HSE gives MgTiCuZn [F-43m] a N(E) within ~0.2 eV of EF of 0.412 states/eV per atom, an average vF of 5.541 10⁵ m/s, a modulus of rigidity (Hill average) of 55.55 GPa, an isotropic Young's modulus in the Voigt–Reuss–Hill (VRH) scheme of 139.7 GPa, an elastic stiffness c11 of 136.5 GPa and an elastic stiffness c12 of 75.68 GPa.
HISS predicts that CsRb₂TlCl₆ [R3] has a computed Eg (direct) of 4.727 eV, a modulus of rigidity (Hill average) of 4.97 GPa, an isotropic Young's modulus in the Voigt–Reuss–Hill (VRH) scheme of 13.39 GPa, an elastic stiffness c11 of 24.17 GPa, an elastic stiffness c12 of 14.55 GPa and an elastic stiffness c13 of 11.28 GPa.